First-principles data

Q: What does Stillinger-Weber (force field) give for ordered Hg0.5Cd0.5S0.5Te0.5 (R3m)?
A: The lowest optical phonon frequency at Γ (imaginary shown as negative) is 34.46 cm-1.

Task: estimate the PET-MAD-S 1.6 (machine-learned potential) result for ordered Cd0.4Mg0.6S0.4Te0.6 (R3m) (ε_biax = -1% in the (0001) plane).
Answer: lowest optical phonon frequency at Γ (imaginary shown as negative) 24.79 cm-1

Q: What does PBEsol give for trigonal BaSi2 (P-3m1) (+2.4% uniaxial strain along [0001])?
A: The lowest optical phonon frequency at Γ (imaginary shown as negative) is 138.2 cm-1.

Task: estimate the HSE06 result for MgPd2Cu (Fm-3m).
Answer: lowest optical phonon frequency at Γ (imaginary shown as negative) 141.7 cm-1

Q: What does PBEsol give for SrMoF6 (I4/m) (+2% uniaxial strain along [110])?
A: The lowest optical phonon frequency at Γ (imaginary shown as negative) is 24.87 cm-1.

Task: estimate the PBEsol result for T′-La2CuO4 (I4/mmm).
Answer: lowest optical phonon frequency at Γ (imaginary shown as negative) 123.4 cm-1

Task: estimate the GAM result for ZnPbP2 (I-42d).
Answer: lowest optical phonon frequency at Γ (imaginary shown as negative) 68.11 cm-1

Task: estimate the PBEsol result for Ca2PtInN (P4/mmm).
Answer: lowest optical phonon frequency at Γ (imaginary shown as negative) 25.40 cm-1

Q: What does SevenNet-l3i5 (machine-learned potential) give for Co2NbSi2 (I4/mmm) (+0.8% biaxial strain in the (100) plane)?
A: The lowest optical phonon frequency at Γ (imaginary shown as negative) is 156.0 cm-1.

Task: estimate the r²SCAN result for HfGeSe4 (I41/a) (under uniaxial strain of +2.4% in the [100] direction).
Answer: lowest optical phonon frequency at Γ (imaginary shown as negative) 53.73 cm-1

Task: estimate the r²SCAN result for Na2CuGaF6 (C2/m) (with the lattice vectors of Ag2CuGaF6).
Answer: lowest optical phonon frequency at Γ (imaginary shown as negative) 22.52 cm-1, ⟨ε_∞⟩ 2.163 and long-wavelength refractive index n_∞ averaged over polarisation directions 1.471

Q: What does SevenNet-l3i5 (machine-learned potential) give for Na3ZnF6 (R3)?
A: The lowest optical phonon frequency at Γ (imaginary shown as negative) is 103.1 cm-1.